{"compound": "pristine Pd(111)", "system": "ordered monolayer of the phosphonic acid C10H6F17O3P (R-PO(OH)2 → RPO3H* + ½ H2, R = 1H,1H,2H,2H-perfluorodecyl), 2.54 molecules per nm², 1 per cell", "method": "optB88-vdW on rev-vdW-DF2 geometries", "remark": "this kind of calculation missed its lab check; r2SCAN+rVV10's magnetism here may be an artefact; such changes were mostly too negative; noisy by about 0.05 eV; without spin, though the layer may be magnetic", "work function shift relative to the uncoated surface [eV]": 0.46}
{"compound": "Si(110), with one H on each top Si atom", "system": "ordered monolayer of the alkene C14H28 (Si-H* + R-CH=CH2 → Si-CH2CH2R*, R = dodecyl), 3.19 molecules per nm², 2 per cell", "method": "optB88-vdW on rev-vdW-DF2 geometries", "remark": "this kind of calculation missed its lab check; such changes were mostly too negative", "coating-induced work function change Δφ from the vacuum level shift under flat-band conditions [eV]": -0.53}
{"compound": "pristine Rh(111)", "system": "ordered monolayer of the thiol C6H5F9S (R-SH → RS* + ½ H2, R = 1H,1H,2H,2H-perfluorohexyl), 2.3 molecules per nm², 1 per cell", "method": "rev-vdW-DF2", "remark": "this kind of calculation missed its lab check; such changes were mostly too negative", "work function shift relative to the uncoated surface [eV]": -0.09}
{"compound": "clean rutile SnO2 (110) surface", "system": "ordered monolayer of the phosphonic acid C12H27O3P (R-PO(OH)2 → RPO3H* + H*, R = dodecyl, H* on a surface anion), 2.33 molecules per nm², 1 per cell", "method": "rev-vdW-DF2", "remark": "this kind of calculation missed its lab check; sensitive to the slab's thickness; such changes were mostly too negative; protons moved, so the layer isn't quite the equation's product", "coating-induced work function change Δφ from the vacuum level shift under flat-band conditions [eV]": -1.25}
{"compound": "pristine Ta(110)", "system": "ordered monolayer of the phosphonic acid C6H2F5O3P (R-PO(OH)2 → RPO3H* + ½ H2, R = pentafluorophenyl), 3.72 molecules per nm², 2 per cell", "method": "optB88-vdW on rev-vdW-DF2 geometries", "remark": "this kind of calculation missed its lab check; such changes were mostly too negative; noisy by about 0.05 eV", "work function shift relative to the uncoated surface [eV]": -0.94}
{"compound": "4H-SiC(0001), with one OH on each top Si atom", "system": "ordered monolayer of the silanetriol C12H25F3O3Si (O-H* + R-Si(OH)3 → O-Si(OH)2R* + H2O, R = 12,12,12-trifluorododecyl), 4.88 molecules per nm², 2 per cell", "method": "BEEF-vdW on rev-vdW-DF2 geometries", "remark": "this kind of calculation missed its lab check; on the hexagonally stacked one of this polytype's two terraces; such changes were mostly too negative; the silanes aren't cross-linked; the uncoated slab has two close forms, which differ in work function", "coating-induced work function change Δφ from the vacuum level shift under flat-band conditions [eV]": 2.67}
{"compound": "bare RuO2(110)", "system": "ordered monolayer of the phosphonic acid C12H27O3P (R-PO(OH)2 → RPO3H* + H*, R = dodecyl, H* on a surface anion), 5.1 molecules per nm², 2 per cell", "method": "rev-vdW-DF2", "remark": "this kind of calculation missed its lab check; r2SCAN+rVV10's magnetism here may be an artefact; such changes were mostly too negative; not every molecule is bonded to the surface; protons moved, so the layer isn't quite the equation's product; without spin, though the layer may be magnetic", "work function shift relative to the uncoated surface [eV]": -0.71}
{"compound": "pristine (100) face of MgO", "system": "ordered monolayer of the phosphonic acid C10H6F17O3P (R-PO(OH)2 → RPO3H* + H*, R = 1H,1H,2H,2H-perfluorodecyl, H* on a surface anion), 3.25 molecules per nm², 2 per cell", "method": "rev-vdW-DF2", "remark": "this kind of calculation missed its lab check; such changes were mostly too negative", "coating-induced work function change Δφ from the vacuum level shift under flat-band conditions [eV]": 2.61}
{"compound": "pristine Al(111)", "system": "ordered monolayer of the sulfonic acid C18H38O3S (R-SO3H → RSO3* + ½ H2, R = octadecyl), 4.15 molecules per nm², 2 per cell", "method": "optB88-vdW on rev-vdW-DF2 geometries", "remark": "this kind of calculation missed its lab check; such changes were mostly too negative; noisy by about 0.05 eV; a thicker slab binds a little more weakly", "work function shift relative to the uncoated surface [eV]": -1.02}
{"compound": "bare NiAl(110)", "system": "ordered monolayer of the thiol C6H5F9S (R-SH → RS* + ½ H2, R = 1H,1H,2H,2H-perfluorohexyl), 2.89 molecules per nm², 1 per cell", "method": "rev-vdW-DF2", "remark": "this kind of calculation missed its lab check; such changes were mostly too negative", "work function shift relative to the uncoated surface [eV]": -0.11}
{"compound": "bare anatase TiO2(101)", "system": "ordered monolayer of the alcohol C10H5F17O (R-OH → RO* + H*, R = 1H,1H,2H,2H-perfluorodecyl, H* on a surface anion), 2.07 molecules per nm², 2 per cell", "method": "r2SCAN+rVV10 on rev-vdW-DF2 geometries", "remark": "this kind of calculation missed its lab check; such changes were mostly too negative", "coating-induced work function change Δφ from the vacuum level shift under flat-band conditions [eV]": -0.69}
{"compound": "pristine Ag(111)", "system": "ordered monolayer of the sulfonic acid C10H5F17O3S (R-SO3H → RSO3* + ½ H2, R = 1H,1H,2H,2H-perfluorodecyl), 2.32 molecules per nm², 1 per cell", "method": "r2SCAN+rVV10 on rev-vdW-DF2 geometries", "remark": "this kind of calculation missed its lab check; such changes were mostly too negative", "work function shift relative to the uncoated surface [eV]": 0.84}